DFT results

At the rev-vdW-DF2//r²SCAN+rVV10 level, the reaction H2O(g) → O(surface) + H2(g) on H-terminated Ge(111) (one H per top Ge) with 14.4 O per nm² adsorbed (periodic surface cell, 1.25 nm² in area) (remark: r2SCAN+rVV10 missed its lab check on metals; a rebuilt layer, which a real surface needn't reach) shows a mean reaction energy (from zero up to this coverage) of -0.03 eV.